| Formula | Symmetry | Case | Theory | Remark | Result |
|---|---|---|---|---|---|
| NbScB<sub>4</sub> | No. 71 | - | r²SCAN | - | Tc with μ* = 0.10 0.00 K; Tc with μ* = 0.16 0.00 K |
| bixbyite indium oxide | No. 206 | valence-band holes | HSE06+SOC | The holes are so heavy that they may hop rather than move in bands, which the calculation assumes | thermoelectric power (TEP) at 900 K with doping of 1e+18 per cubic centimetre 884 μV K⁻¹; thermoelectric power (TEP) at 900 K with doping of 1e+19 per cubic centimetre 686 μV K⁻¹; thermoelectric power (TEP) at 900 K with doping of 1e+20 per cubic centimetre 488 μV K⁻¹; thermoelectric power (TEP) at 900 K with doping of 1e+21 per cubic centimetre 288 μV K⁻¹ |
| Mg3ZnO4 | R-3m | at 300 K | r²SCAN | - | phonon thermal conductivity along the a axis 15 W/(m K); lattice thermal conductivity along the b axis 15 W/(m K); lattice part of the thermal conductivity along c 9.3 W/(m K) |
| GeAs<sub>4</sub>Se<sub>7</sub> | No. 164 | - | HSE06+SOC | - | intrinsic σ/τ along the a axis at 600 K 0.018 ×10¹⁸ per Ω m s; intrinsic σ/τ along the a axis at 900 K 0.23 ×10¹⁸ per Ω m s |